{"compound": "KGaOS", "space_group": "Pmm2, No. 25", "method": "DFT-LDA", "lowest optical phonon at the zone centre (negative if imaginary) [cm⁻¹]": 64.71}
{"compound": "YAu4Ag2", "space_group": "I4/mmm, No. 139", "method": "PET-MAD-S 1.6 (machine-learned potential)", "lowest optical phonon at the zone centre (negative if imaginary) [cm⁻¹]": 46.02}
{"compound": "Fe7Mn3", "space_group": "P3m1, No. 156", "method": "MACE-MPA-0 (machine-learned potential)", "lowest optical phonon at the zone centre (negative if imaginary) [cm⁻¹]": 43.48}
{"compound": "TiRhCoCu", "space_group": "F-43m, No. 216", "method": "GGA-PBEsol", "lowest optical phonon at the zone centre (negative if imaginary) [cm⁻¹]": 174.8}
{"compound": "Nb2RuCo3", "space_group": "R-3m, No. 166", "method": "MACE-MPA-0 (machine-learned potential)", "lowest optical phonon at the zone centre (negative if imaginary) [cm⁻¹]": 61.08}
{"compound": "Ta3Pd", "space_group": "Cmmm, No. 65", "method": "EAM (force field)", "remark": "doubtful: it relaxed to a cell whose proportions differ from the given one's by over 8%", "lowest optical phonon at the zone centre (negative if imaginary) [cm⁻¹]": 41.37}
{"compound": "ZrAl5C4", "space_group": "P3m1", "method": "HSE", "lowest optical phonon at the zone centre (negative if imaginary) [cm⁻¹]": -84.83}
{"compound": "C18H12Br4", "space_group": "P-1, No. 2", "system": "6 GPa", "method": "rVV10", "lowest optical phonon at the zone centre (negative if imaginary) [cm⁻¹]": 58.85}
{"compound": "Pt3Ni7", "space_group": "Amm2, No. 38", "method": "PET-OMat-S (machine-learned potential)", "lowest optical phonon at the zone centre (negative if imaginary) [cm⁻¹]": 80.85}
{"compound": "Y3MnO", "space_group": "P4/mbm, No. 127", "method": "GGA-PBEsol", "lowest optical phonon at the zone centre (negative if imaginary) [cm⁻¹]": 74.92}
{"compound": "SrCaRh2O6", "space_group": "C2/m, No. 12", "method": "SevenNet-0 (machine-learned potential)", "lowest optical phonon at the zone centre (negative if imaginary) [cm⁻¹]": 56.70}
{"compound": "SrAl6Zn4", "space_group": "P-6m2, No. 187", "method": "GGA-PBEsol", "lowest optical phonon at the zone centre (negative if imaginary) [cm⁻¹]": 74.84}
{"compound": "Sc2In2GaN5", "space_group": "R-3m, No. 166", "method": "PBEsol0", "lowest optical phonon at the zone centre (negative if imaginary) [cm⁻¹]": 83.22}
{"compound": "C4H11NO2", "space_group": "P2_1/c, No. 14", "system": "3 GPa", "method": "CHGNet 0.3.0+D3(BJ) (machine-learned potential)", "lowest optical phonon at the zone centre (negative if imaginary) [cm⁻¹]": 51.61}
{"compound": "Li2MgCdSb2", "space_group": "P-4m2, No. 115", "method": "r²SCAN", "lowest optical phonon at the zone centre (negative if imaginary) [cm⁻¹]": 63.34}
{"compound": "Hf2FeIn", "space_group": "P4/mmm", "method": "GGA-PBEsol", "lowest optical phonon at the zone centre (negative if imaginary) [cm⁻¹]": 56.97}
{"compound": "Nb4Au3", "space_group": "P6/mmm", "method": "PET-MAD-S 1.6 (machine-learned potential)", "lowest optical phonon at the zone centre (negative if imaginary) [cm⁻¹]": 54.36}
{"compound": "Bi4SnTe4", "space_group": "C2/m, No. 12", "method": "PET-OMAD-S (machine-learned potential)", "lowest optical phonon at the zone centre (negative if imaginary) [cm⁻¹]": 22.20}
{"compound": "VS2H", "space_group": "R3m", "method": "DFT-LDA", "lowest optical phonon at the zone centre (negative if imaginary) [cm⁻¹]": 253.8}
{"compound": "Ba2ScAgO4", "space_group": "P4/mmm, No. 123", "method": "SevenNet-0 (machine-learned potential)", "lowest optical phonon at the zone centre (negative if imaginary) [cm⁻¹]": 66.68}
{"compound": "Ni3CuO", "space_group": "Pm-3m", "method": "BEEF-vdW", "lowest optical phonon at the zone centre (negative if imaginary) [cm⁻¹]": 139.5}
{"compound": "Co5Cu3", "space_group": "Pmm2, No. 25", "method": "PET-OMat-S (machine-learned potential)", "lowest optical phonon at the zone centre (negative if imaginary) [cm⁻¹]": 80.61}
{"compound": "PuSb", "space_group": "P63/mmc", "method": "MACE-MPA-0 (machine-learned potential)", "lowest optical phonon at the zone centre (negative if imaginary) [cm⁻¹]": 68.00}
{"compound": "Mg3ZnIn2P2N8", "space_group": "P1, No. 1", "method": "GGA-PBEsol", "lowest optical phonon at the zone centre (negative if imaginary) [cm⁻¹]": 107.4}
{"compound": "KIBr2", "space_group": "R-3m, No. 166", "method": "GGA-PBEsol", "lowest optical phonon at the zone centre (negative if imaginary) [cm⁻¹]": 52.74, "mean electronic relative permittivity": 3.041, "long-wavelength refractive index (mean over directions)": 1.744, "birefringence (extraordinary less ordinary index)": 0.682}
{"compound": "HfRuGa2", "space_group": "Cmcm, No. 63", "method": "SevenNet-0 (machine-learned potential)", "remark": "doubtful: it relaxed to a cell whose proportions differ from the given one's by over 8%", "lowest optical phonon at the zone centre (negative if imaginary) [cm⁻¹]": -32.29}
{"compound": "SbGa2Al4P7", "space_group": "Imm2", "method": "PET-OMAD-S (machine-learned potential)", "lowest optical phonon at the zone centre (negative if imaginary) [cm⁻¹]": -35.46}
{"compound": "C2H8N4O3", "space_group": "P2_1/c, No. 14", "method": "PET-OMat-S+D3(BJ) (machine-learned potential)", "lowest optical phonon at the zone centre (negative if imaginary) [cm⁻¹]": 63.09}
{"compound": "InGaAs2", "space_group": "P3m1", "system": "on the lattice of InGaSb2", "method": "GGA-PBEsol", "lowest optical phonon at the zone centre (negative if imaginary) [cm⁻¹]": 53.41}
{"compound": "V2Rh3", "space_group": "Immm, No. 71", "method": "PET-MAD-S 1.6 (machine-learned potential)", "lowest optical phonon at the zone centre (negative if imaginary) [cm⁻¹]": 76.80}
{"compound": "CsRbH2", "space_group": "P4/mmm, No. 123", "system": "+2.4% equibiaxial strain in (110)", "method": "GGA-PBEsol", "lowest optical phonon at the zone centre (negative if imaginary) [cm⁻¹]": 19.65, "mean electronic relative permittivity": 3.652, "long-wavelength refractive index (mean over directions)": 1.911}
{"compound": "Sn2LaPt", "space_group": "Cmcm, No. 63", "method": "GGA-PBEsol", "lowest optical phonon at the zone centre (negative if imaginary) [cm⁻¹]": 49.21}